DFT results

| formula | symmetry | system | method | average volume per atom [Å³ per atom] |
|---|---|---|---|---|
| Ga5 N4 P1 | No. 119 | -0.5% biaxial strain in the (001) plane | r2SCAN | 12.9 |